When EuSi (Cmcm) is calculated with DFT-r2SCAN, the Re(ε) at 633 nm is 9.6 and the imaginary part of the dielectric function at 633 nm is 9.5.

When Hf3GaC (Cmcm) is calculated with DFT-r2SCAN, the Re(ε) at 633 nm is 5.8 and the imaginary part of the dielectric function at 633 nm is 16.

We ran DFT-r2SCAN on BaPdAuSn2 (P4/nmm) and found that its Re(ε) at 633 nm is -9.9 and its imaginary part of the dielectric function at 633 nm is 15.

We ran DFT-r2SCAN on RuZn (P4/nmm) and found that its Re(ε) at 633 nm is 21 and its imaginary part of the dielectric function at 633 nm is 53.

When V6PtGa (Pm-3) is calculated with DFT-r2SCAN, the Re(ε) at 633 nm is -6.8 and the imaginary part of the dielectric function at 633 nm is 36.

When Zr3RhPt2ZnAl2 (Amm2) is calculated with DFT-r2SCAN, the Re(ε) at 633 nm is 6.3 and the imaginary part of the dielectric function at 633 nm is 28.

When As8Te9 (R-3m) is calculated with r2SCAN+rVV10, the Re(ε) at 633 nm is -19 and the imaginary part of the dielectric function at 633 nm is 63.

We ran DFT-r2SCAN on CaPtGa2Al (Imm2) and found that its Re(ε) at 633 nm is -12 and its imaginary part of the dielectric function at 633 nm is 22.

When Rh3Zn (Cmmm) is calculated with DFT-r2SCAN, the Re(ε) at 633 nm is -24 and the imaginary part of the dielectric function at 633 nm is 21.

We ran DFT-r2SCAN on pyrite-type PdN2 and found that its Re(ε) at 633 nm is -8.0 and its imaginary part of the dielectric function at 633 nm is 10.

When ordered Hf0.5Zr2.5C2 (C2/m) is calculated with DFT-r2SCAN, the Re(ε) at 633 nm is -0.52 and the imaginary part of the dielectric function at 633 nm is 13.

When ScCu3Zn9 (C2/m) is calculated with DFT-r2SCAN, the Re(ε) at 633 nm is -10 and the imaginary part of the dielectric function at 633 nm is 15.